When a MIM capacitor stack with an amorphous Al2O3 dielectric and W(110) electrodes is calculated with r²SCAN (remark: one small model of the interface), the areal Bader electron transfer to the metal gate (positive = gate gains electrons) is -1.10 per nm².
When a stack of amorphous ZrO2 between TiN(001) electrodes is calculated with GGA-PBEsol (remark: one small model of the interface), the areal Bader electron transfer to the metal gate (positive = gate gains electrons) is -1.17 per nm².
We ran HSE on a stack of monoclinic HfO2(001) between TiN(111) electrodes (remark: one small model of the interface) and found that its areal Bader electron transfer to the metal gate (positive = gate gains electrons) is -5.07 per nm².